Simulation summary

strontium silicide SrSi2 (space group P-3m1) / PET-OMat-S (machine-learned potential) / lowest optical phonon at the zone centre (negative if imaginary) 152.8 cm⁻¹
CaZnAg4 (space group F-43m) / DFT (LDA) / computed band gap 0.00 eV
scandium niobium germanide ScNbGe (space group P4/nmm) / MACE-MPA-0 (machine-learned potential) (remark: doubtful: the cell is unstable against strain in DFT) / elastic constant C11 155.4 GPa / elastic constant C12 155.3 GPa / elastic constant C13 61.10 GPa / elastic constant C33 195.6 GPa / elastic constant C44 59.64 GPa
Al4PAs2Sb (space group P-42m) / DFT-PBEsol / bulk modulus 70 GPa